Simulation summary

Al3As2Sb (Cm) by GGA-PBEsol -> computed smallest direct gap 1.012 eV
ordered InP0.5As0.25Sb0.25 (Cm) by PBE+D3 -> volume 29.4 Å³ per atom
Sn7Ge (P-43m) by GFN1-xTB (tight binding) -> volume 32.7 Å³ per atom
MoW3 (Fm-3m), +1% biaxial strain in the (001) plane by optB88-vdW -> volume 16.2 Å³ per atom